Simulation summary

| Formula | Space group | System | Theory | Result |
|---|---|---|---|---|
| ZrRuNiAl | F-43m | - | PET-OMat-S (machine-learned potential) | bulk modulus 167 GPa |
| ordered In0.5Ga0.25Al0.25Sb0.75As0.25 | P1 | +2% biaxial strain parallel to (001), zero out-of-plane strain | hybrid DFT (HSE06) | computed direct gap E_g,dir 0.505 eV; strain energy 8.397 meV/atom; average in-plane stress (tensile positive) 2.266 GPa |
| Sr3Al2S6 | I4/mmm | - | vdW-DF-cx | E_f -1.86 eV/atom |
| MgHg2Se3 | P6_3mc | - | hybrid DFT (HSE06) | computed electronic band gap 0.67 eV |